Computed values

crystal	case	theory	remark	result
a regular Si-Si bond near the interface of SiO2 on relaxed Si0.25Ge0.75(001)	0.7 Å into the Si0.25Ge0.75 from interface 2, total charge 0, reaction: Si-Si + H2O → Si-OH + H-Si	r2SCAN + transition-state theory with a kT/h prefactor	one path at one site in one model; the bonds that change differ from those named; the reactants have a lower arrangement; not checked against measurements	log10 of the ZPE-corrected forward rate constant in s⁻¹ at 125 °C -6.7; log10 of the ZPE-corrected forward rate constant in s⁻¹ at 400 °C 1.5
a regular Al-O bond near the interface of orthorhombic HfO2(100) on amorphous Al2O3	1.1 Å into the amorphous Al2O3 from interface 1, total charge 0, reaction: Al-O + H2 → Al-H + H-O	r2SCAN + transition-state theory with a kT/h prefactor	one path at one site in one model; may include a change elsewhere in the stack; r2SCAN's zero-point terms may not suit the hybrids; not checked against measurements	log10 of the ZPE-corrected forward rate constant in s⁻¹ at 125 °C 4.3; log10 of the ZPE-corrected forward rate constant in s⁻¹ at 400 °C 8.0; log10(k_rev/s⁻¹) with zero-point energy correction at 125 °C 8.0; log10(k_rev/s⁻¹) with zero-point energy correction at 400 °C 10.2
silicon dangling bond with two Si neighbors and one O neighbor, near the interface between Si(001) and HfSiO₄	0.6 Å into the Si from interface 2, the lower (001) face of Si against HfSiO4, total charge 0, reaction: Si-F + H2O → Si-OH + HF	RPBE + transition-state theory with a kT/h prefactor	one path at one site in one model; not checked against measurements	log10 of the ZPE-corrected forward rate constant in s⁻¹ at 125 °C -7.5; log10 of the ZPE-corrected forward rate constant in s⁻¹ at 400 °C 1.1; log10(k_rev/s⁻¹) with zero-point energy correction at 125 °C 1.5; log10(k_rev/s⁻¹) with zero-point energy correction at 400 °C 6.4
regular Si–O bond near the m-HfO₂(001)/a-SiO₂ interface	0.6 Å into the amorphous SiO2 from interface 1, total charge 0, reaction: Si-O + HF → Si-F + H-O	HSE06 + transition-state theory with a kT/h prefactor	one path at one site in one model; the bonds that change differ from those named; an end point may not be fully relaxed; not checked against measurements	log10 of the ZPE-corrected forward rate constant in s⁻¹ at 125 °C -9.4; log10 of the ZPE-corrected forward rate constant in s⁻¹ at 400 °C -0.1; log10(k_rev/s⁻¹) with zero-point energy correction at 125 °C -0.2; log10(k_rev/s⁻¹) with zero-point energy correction at 400 °C 5.4
nitrogen vacancy near the Si₃N₄/Si(001) interface	0.5 Å into the Si from interface 2, total charge +1, reaction: among the atoms of the N vacancy + H2, a step that breaks Si-Si and H-H and forms Si-H, Si-H and Si-H	r2SCAN + transition-state theory with a kT/h prefactor	one path at one site in one model; a more direct path may be much lower; not checked against measurements	log10 of the ZPE-corrected forward rate constant in s⁻¹ at 125 °C 8.7; log10 of the ZPE-corrected forward rate constant in s⁻¹ at 400 °C 10.7; log10(k_rev/s⁻¹) with zero-point energy correction at 125 °C -5.2; log10(k_rev/s⁻¹) with zero-point energy correction at 400 °C 2.4
regular Hf-O bond near the o-Hf₀.₅Zr₀.₅O₂(100)/a-SiO₂ interface	0.2 Å into the orthorhombic Hf0.5Zr0.5O2 from interface 1, total charge 0, reaction: among the atoms of Hf-O + HF, a step that breaks Zr-O, Hf-O, Hf-O, Hf-O, Si-O and F-H and forms Zr-O, Hf-O, Hf-O, Si-F and O-H	RPBE + transition-state theory with a kT/h prefactor	one path at one site in one model; a more direct path may be much lower; an end point may not be fully relaxed; not checked against measurements	log10 of the ZPE-corrected forward rate constant in s⁻¹ at 125 °C -3.4; log10 of the ZPE-corrected forward rate constant in s⁻¹ at 400 °C 3.5
a Si dangling bond (backed by three O) near the interface of SiO2 on Si(001) (model 2)	2.6 Å into the amorphous SiO2 from interface 1, total charge 0, reaction: Si-H + H2S → Si-SH + H2	r2SCAN+rVV10 + transition-state theory with a kT/h prefactor	one path at one site in one model; not checked against measurements	log10 of the ZPE-corrected forward rate constant in s⁻¹ at 125 °C -17.7; log10 of the ZPE-corrected forward rate constant in s⁻¹ at 400 °C -4.9; log10(k_rev/s⁻¹) with zero-point energy correction at 125 °C -16.1; log10(k_rev/s⁻¹) with zero-point energy correction at 400 °C -4.0
a Si dangling bond (backed by one Ge, one O and one Si) near the interface of HfO2/SiO2 on Si0.5Ge0.5(001) strained to Si	0.4 Å into the Si0.5Ge0.5 from interface 4, the lower (001) face of Si0.5Ge0.5 against SiO2, total charge 0, reaction: Si-H + H2O → Si-OH + H2	r2SCAN + transition-state theory with a kT/h prefactor	one path at one site in one model; not checked against measurements	log10 of the ZPE-corrected forward rate constant in s⁻¹ at 125 °C -15.4; log10 of the ZPE-corrected forward rate constant in s⁻¹ at 400 °C -3.6
C_2O≡Si• near the interface of SiO₂ on 3C-SiC(001)	0.8 Å into the 3C-SiC from interface 1, total charge 0, reaction: Si• + H2 → Si-H + H	RPBE + transition-state theory with a kT/h prefactor	one path at one site in one model; the reactants have a lower arrangement; no saddle lies above both ends; the same calculation in HSE06 missed its lab check	log10 of the ZPE-corrected forward rate constant in s⁻¹ at 125 °C 3.8; log10 of the ZPE-corrected forward rate constant in s⁻¹ at 400 °C 7.7
near-interface Si dangling bond with three O back-bonds at SiO₂/Si-strained Si₀.₇₅Ge₀.₂₅(110)	4.3 Å into the amorphous SiO2 from interface 2, total charge 0, reaction: Si• + HCl → Si-Cl + H	r2SCAN + transition-state theory with a kT/h prefactor	one path at one site in one model; an end point may not be fully relaxed; a higher saddle may be missing; not checked against measurements	log10 of the ZPE-corrected forward rate constant in s⁻¹ at 125 °C 4.5; log10 of the ZPE-corrected forward rate constant in s⁻¹ at 400 °C 8.2; log10(k_rev/s⁻¹) with zero-point energy correction at 125 °C -8.2; log10(k_rev/s⁻¹) with zero-point energy correction at 400 °C 0.6